At the r²SCAN + spin-orbit coupling level, BaZnPb [P63/mmc] (r2SCAN structure) shows an average Fermi velocity of 3.54 ×10⁵ m/s.

At the DFT-r2SCAN level, orthorhombic Pd5Ba2Ge4 [Cmce, orthorhombic] (r²SCAN geometry, c < a < b setting) shows an average Fermi velocity of 4.26 ×10⁵ m/s.

At the DFT-r2SCAN level, hexagonal Sn4Rh6B [P63/mmc, hexagonal] (relaxed using the r2SCAN functional) shows an average Fermi velocity of 4.68 ×10⁵ m/s.

According to DFT-r2SCAN, PbZr2C MAX phase (relaxed using the r2SCAN functional) has an average Fermi velocity of 6.93 ×10⁵ m/s.

According to r²SCAN + spin-orbit coupling, Heusler GaTiNi2 [Fm-3m, cubic] (relaxed using the r2SCAN functional) (remark: the lattice has imaginary phonons at 295 K in one or more functionals) has an average Fermi velocity of 3.17 ×10⁵ m/s.

According to LAK, CaPtAl [Pnma] (r2SCAN structure, axes b < a < c) has an average Fermi velocity of 5.81 ×10⁵ m/s.

According to LAK, tetragonal MgBaGe [P4/nmm, tetragonal] (relaxed using the r2SCAN functional) (remark: its Fermi surface is small, so slight doping could change this greatly) has an average Fermi velocity of 4.71 ×10⁵ m/s.

At the LAK level, orthorhombic Al4Pt4Ba3 [Cmcm, orthorhombic] (r2SCAN-relaxed structure, b < a < c) shows an average Fermi velocity of 4.04 ×10⁵ m/s.

According to DFT-PBEsol, fcc Ca [Fm-3m] (r2SCAN structure) has an average Fermi velocity of 4.60 ×10⁵ m/s.

At the DFT-HSE06 level, C14 Ru2Sc (relaxed using the r2SCAN functional) shows an average Fermi velocity of 4.22 ×10⁵ m/s.

At the DFT-HSE06 level, L12 GaPt3 [Pm-3m, cubic] (relaxed using the r2SCAN functional) (remark: the lattice has imaginary phonons at 295 K in one or more functionals) shows an average Fermi velocity of 4.72 ×10⁵ m/s.

At the r²SCAN + spin-orbit coupling level, trigonal Hg7Rb2 [P-3m1, trigonal] (relaxed using the r2SCAN functional) shows an average Fermi velocity of 6.86 ×10⁵ m/s.

At the r²SCAN + spin-orbit coupling level, orthorhombic gallium [Cmcm, orthorhombic] (r²SCAN geometry, a < c < b setting) (remark: the lattice has imaginary phonons at 295 K in one or more functionals) shows an average Fermi velocity of 16.6 ×10⁵ m/s.

At the r²SCAN + spin-orbit coupling level, hexagonal SnRhZr [P-62c, hexagonal] (relaxed using the r2SCAN functional) shows an average Fermi velocity of 2.75 ×10⁵ m/s.

According to LAK, tetragonal Ga3Co [P42/mnm, tetragonal] (relaxed using the r2SCAN functional) has an average Fermi velocity of 4.47 ×10⁵ m/s.

According to DFT-PBEsol, MoSi2-type PdZr2 [I4/mmm, tetragonal] (relaxed using the r2SCAN functional) has an average Fermi velocity of 5.16 ×10⁵ m/s.

At the r²SCAN + spin-orbit coupling level, monoclinic BiPbPd2 [Cm, monoclinic] (r²SCAN geometry, c < a < b setting) shows an average Fermi velocity of 5.93 ×10⁵ m/s.

At the DFT-PBEsol level, ZrTe [P-6m2] (r2SCAN structure) (remark: its Fermi surface is small, so slight doping could change this greatly) shows an average Fermi velocity of 3.08 ×10⁵ m/s.

At the DFT-PBEsol level, L12 scandium trialuminide (relaxed using the r2SCAN functional) shows an average Fermi velocity of 8.82 ×10⁵ m/s.

At the LAK level, orthorhombic Au2Ca [Imma, orthorhombic] (structure optimized with r2SCAN, axes chosen so that c > b > a) shows an average Fermi velocity of 9.25 ×10⁵ m/s.

At the DFT-PBEsol level, hexagonal Ga2Rh3La [P6/mmm, hexagonal] (relaxed using the r2SCAN functional) shows an average Fermi velocity of 6.32 ×10⁵ m/s.

According to DFT-HSE06, rhombohedral Bi3Se4 [R-3m, rhombohedral] (relaxed using the r2SCAN functional) (remark: without dispersion, so weakly bound layers or chains may lie too far apart) has an average Fermi velocity of 6.34 ×10⁵ m/s.

According to DFT-HSE06, ThSi2-type BaGe2 [I41/amd] (r2SCAN structure) has an average Fermi velocity of 5.55 ×10⁵ m/s.

According to r²SCAN + spin-orbit coupling, KCu4Sb2 [R-3m] (r2SCAN structure) has an average Fermi velocity of 8.21 ×10⁵ m/s.